Simulation summary

LaLuGeI2, sheet, -1.2% biaxial strain in its plane; HSE06@PBE (remark: doubtful); conduction band minimum below the vacuum level 4.04 eV
MgHgCl4, nanosheet; HSE06 hybrid DFT; conduction band minimum below the vacuum level 4.27 eV
MgI2 (magnesium iodide), nanosheet, in-plane uniaxial ε = +1.6%, ⊥ shortest lattice translation; HSE06@PBE; conduction band minimum below the vacuum level 2.40 eV
HfSnS2Se2, nanosheet; HSE06 hybrid DFT (remark: doubtful); conduction band minimum below the vacuum level 6.06 eV